Calculated properties

VPt7Ge2 (I4/mmm) was studied in PBEsol, where its N(E) within ~0.4 eV of EF equals 0.599 states/eV per atom, its spin polarization near EF equals 21.03 % and its highest spin magnetic moment among all atomic sites equals 0.935 μB.
Ta_Zr (next to 3 Bi, 3 Ga and 2 Zr) in hexagonal Bi₃Ga₃Zr₁₀ (P-62m, No. 189) (5% Ta-doped) was studied in PBEsol, where its N(E) within ~0.4 eV of EF equals 0.651 states/eV per atom.